Calculations on a (100)-oriented surface of ordered Sn0.6Ge0.4 (P4/mbm, #127) (d_slab = 12.0 Å) with r²SCAN yield an electronic density of states near the Fermi level (within about 0.2 eV) of 0.380 states/eV per atom. With r²SCAN, we obtain for a (010)-oriented surface of ordered W0.75Mo0.25 (Cmmm, #65) (d_slab = 4.5 Å) an electronic density of states near the Fermi level (within about 0.2 eV) of 0.860 states/eV per atom. With GGA-PBE, we obtain for CeNi2SiGe (I4mm, #107) (remark: doubtful) an electronic density of states near the Fermi level (within about 0.2 eV) of 1.497 states/eV per atom. With GGA-PBEsol, we obtain for a (001)-oriented surface of rock-salt SnSb (Fm-3m, #225) (d_slab = 15.2 Å) an electronic density of states near the Fermi level (within about 0.2 eV) of 0.519 states/eV per atom. With GGA-PBEsol, we obtain for a (11-20)-oriented surface of delafossite PdCoO2 (d_slab = 4.2 Å) an electronic density of states near the Fermi level (within about 0.2 eV) of 0.859 states/eV per atom. Calculations on B2 MgAu (Pm-3m, #221) with GGA-PBEsol yield an electronic density of states near the Fermi level (within about 0.2 eV) of 0.282 states/eV per atom and an avg. Fermi velocity v_F of 13.43 10⁵ m/s. Calculations on PdSn4 (Ccce) with r²SCAN (remark: doubtful) yield an electronic density of states near the Fermi level (within about 0.2 eV) of 0.316 states/eV per atom. Calculations on a (100)-oriented surface of Hf3Ge2 (P4/mbm, #127) (d_slab = 10.6 Å) with DFT-LDA yield an electronic density of states near the Fermi level (within about 0.2 eV) of 0.929 states/eV per atom. With GGA-PBE, we obtain for a (11-20)-oriented surface of ZnSiSb2 (P3m1, #156) (d_slab = 6.5 Å) an electronic density of states near the Fermi level (within about 0.2 eV) of 0.588 states/eV per atom. With vdW-DF-cx, we obtain for a sheet of In2Te3 (R-3m) (2 layers) an electronic density of states near the Fermi level (within about 0.2 eV) of 0.344 states/eV per atom. Calculations on a (110)-oriented surface of CsCl-type RuSi (Pm-3m, #221) (d_slab = 10.3 Å) with GGA-PBE yield an electronic density of states near the Fermi level (within about 0.2 eV) of 0.343 states/eV per atom. With GGA-PBE, we obtain for a (110)-oriented surface of fcc Ti (d_slab = 18.6 Å) an electronic density of states near the Fermi level (within about 0.2 eV) of 1.613 states/eV per atom. Calculations on Hf2CN (P-3m1, #164) with r2SCAN+SOC yield an electronic density of states near the Fermi level (within about 0.2 eV) of 0.265 states/eV per atom and an avg. Fermi velocity v_F of 5.941 10⁵ m/s. With GGA-PBEsol, we obtain for a (100)-oriented surface of Ba2Ca5 (C2/m, #12) (d_slab = 13.1 Å) an electronic density of states near the Fermi level (within about 0.2 eV) of 1.535 states/eV per atom. With GGA-PBE, we obtain for CrB-type TaB an electronic density of states near the Fermi level (within about 0.2 eV) of 0.213 states/eV per atom and an avg. Fermi velocity v_F of 6.273 10⁵ m/s. Calculations on a (10-10)-oriented surface of TaN (P-62m, #189) (d_slab = 15.0 Å) with GGA-PBEsol yield an electronic density of states near the Fermi level (within about 0.2 eV) of 0.361 states/eV per atom.